Boltzmann equation in r2SCAN+rVV10, with Zn's mass set to 300 gives MgSe$_2$Zn [No. 160] (temperature: 300, mass of: Zn, mass: 300.0) a share of the heat-carrying phonons' scattering that is by four-phonon collisions at 300 K by the Boltzmann equation in r2SCAN, with one element's mass changed of 14.8 %, a free path beyond which half of the heat is carried at 300 K by the Boltzmann equation in r2SCAN, with one element's mass changed of 58.7 nm, a lattice thermal conductivity along a at 300 K by the Boltzmann equation in r2SCAN, with one element's mass changed of 7.49 W/(m K), a lattice thermal conductivity along b at 300 K by the Boltzmann equation in r2SCAN, with one element's mass changed of 7.49 W/(m K) and a lattice thermal conductivity along c at 300 K by the Boltzmann equation in r2SCAN, with one element's mass changed of 2.66 W/(m K).